Calculated properties

formula  functional  nearest-neighbour C_ads–Ni_surf distance [Å]  length of the longest C-C bond within the adsorbed species [Å]  intramolecular C–H bond length of the adsorbed species [Å]
CCHCHCHCH ring adsorbed on Ni(111)  rev-vdW-DF2  1.92  1.47  1.09